Computed values

Compound; Space group; Theory; Intrinsic resistivity at 300 K [μΩ·cm]; lab value
PtSi; Cmcm; r²SCAN; 27.0; PtSi (Pnma): resistivity = 30 μΩ cm
MAX-phase Ta₂GaC; -; PBEsol + spin-orbit coupling; 20.0; -
phi-AgIn₂; I4/mcm; r²SCAN; 13.0; -
Ni₂ZrSb; P6₃/mmc; PBEsol + spin-orbit coupling; 53.0; -